DFT results

Within PBEsol+DMFT, MoAlGe (P3212) is found to have a largest lasting moment of a d shell in the paramagnet of 0.157 μB, a largest instantaneous moment of a d shell of 1.751 μB and a mass enhancement of the quasiparticles of 1.125. tetragonal TiMoIr3Co3 (P-4m2) was studied in GGA-PBEsol (remark: without LO-TO splitting), where its highest zone-center phonon equals 287 cm-1. Within LDA, triclinic LuMoO4Br (P-1) is found to have a computed smallest direct gap of 2.147 eV. cubic Sn3C5 (P-43m) was studied in LDA (remark: without LO-TO splitting), where its highest zone-center phonon equals 719 cm-1.